vdW-DF gives hexagonal strontium nickelate (at 6 GPa) a computed smallest direct gap of 1.184 eV.